Al6Fe6La in Immm was studied in DFT (r2SCAN), where its density of states at the Fermi level equals 0.49 per eV per atom. Se4SrZr2 in Cmcm was studied in r2SCAN+rVV10, where its density of states at the Fermi level equals 0.36 per eV per atom. Within DFT (r2SCAN), Li3Rh2Zn in Fddd is found to have a density of states at the Fermi level of 0.38 per eV per atom. AsCu2SbSr in P4/nmm was studied in DFT (r2SCAN), where its density of states at the Fermi level equals 0.35 per eV per atom. Within DFT (r2SCAN), Fe5Rh2Pd2 in C2/m is found to have a density of states at the Fermi level of 0.71 per eV per atom. Within DFT (r2SCAN), CrCu2Pd3 in Cmmm is found to have a density of states at the Fermi level of 0.55 per eV per atom. MnRh2Y in Fm-3m was studied in DFT (r2SCAN), where its density of states at the Fermi level equals 0.45 per eV per atom. Au7Ca2Sn2 in C2/m was studied in DFT (r2SCAN), where its density of states at the Fermi level equals 0.41 per eV per atom. Within r2SCAN+rVV10, RhZr2Te4 in C2/m is found to have a density of states at the Fermi level of 0.59 per eV per atom. Ge2IrSe2Te2 in C2/m was studied in r2SCAN+rVV10, where its density of states at the Fermi level equals 0.34 per eV per atom. Within DFT (r2SCAN), NiAuZn in I4mm is found to have a density of states at the Fermi level of 0.37 per eV per atom. Within DFT (r2SCAN), AlNi7Si2 in I4/mmm is found to have a density of states at the Fermi level of 0.36 per eV per atom. Within DFT (r2SCAN), MoTa6W5 in Immm is found to have a density of states at the Fermi level of 0.75 per eV per atom. Au3HfMg2 in P4/mmm was studied in DFT (r2SCAN), where its density of states at the Fermi level equals 0.40 per eV per atom. B4ErFe in Pbam was studied in DFT (r2SCAN), where its density of states at the Fermi level equals 0.19 per eV per atom. Within DFT (r2SCAN), As2Pd7Te in I4/mmm is found to have a density of states at the Fermi level of 0.47 per eV per atom. Ba5CaSr2 in Pmc21 was studied in DFT (r2SCAN), where its density of states at the Fermi level equals 1.03 per eV per atom. Within DFT (r2SCAN), Sc4Ir2In5 in P2/m is found to have a density of states at the Fermi level of 0.54 per eV per atom. Within DFT (r2SCAN), AgFeZn4 in P4/mmm is found to have a density of states at the Fermi level of 0.29 per eV per atom. Within DFT (r2SCAN), Pd2SnY2 in P4/mbm is found to have a density of states at the Fermi level of 0.50 per eV per atom. Within DFT (r2SCAN), GeIrMn in P-62m is found to have a density of states at the Fermi level of 0.26 per eV per atom. GdPdSb2 in P4/nmm was studied in DFT (r2SCAN), where its density of states at the Fermi level equals 0.54 per eV per atom. Within DFT (r2SCAN), CaMg9Rh2 in I41/amd is found to have a density of states at the Fermi level of 0.42 per eV per atom. HfIrPdZn in F-43m was studied in DFT (r2SCAN), where its density of states at the Fermi level equals 0.46 per eV per atom.